At the r2SCAN level, Na1 O8 S2 Y1 (P21/m, No. 11) shows an rms displacement u_rms of Na along [100] at T = 298 K of 0.142 Å, a r.m.s. amplitude of vibration of sodium parallel to the b axis at 298 K of 0.102 Å, a u_rms of Na along c at 298 K of 0.176 Å, an rms displacement u_rms of Y along [100] at T = 298 K of 0.085 Å, a r.m.s. amplitude of vibration of yttrium parallel to the b axis at 298 K of 0.079 Å and a u_rms of Y along c at 298 K of 0.091 Å.